Computed values

We ran DFT-HSE06 on PbAl₂O₄ (Ama2, No. 40) and found that its computed minimum direct energy gap is 5.22 eV.
When NaPbLuO4 (Pmc21) is calculated with DFT-r2SCAN, the cell volume per atom is 13.2 Å³ per atom.